Calculated properties

r²SCAN+rVV10 with HSE06 band edges run on α-germanium selenide, interstitial F (remark: a lower state may be missing; a charge may not be stable) finished: transition level above valence band (+1/-1) = 0.86 eV, transition level below conduction band (+1/-1) = 0.50 eV